Simulation summary

r2SCAN+D4 predicts that Ac2S2Te (space group P-3m1) has an E_form of -2.44 eV per atom.
HSE06 gives Ti₅CrN₆ (space group C2/m, No. 12) (remark: not the ground state; doubtful: it includes the strain energy of another functional's geometry) an E_form of -1.63 eV per atom.
MS-PBEl gives Fr2MgSeS (space group Ima2) an E_form of -1.26 eV per atom.
HSE06 predicts that Ca₂MgRh₃ (space group P6₃/mmc, No. 194) (remark: doubtful: it includes the strain energy of another functional's geometry) has an E_form of -0.47 eV per atom.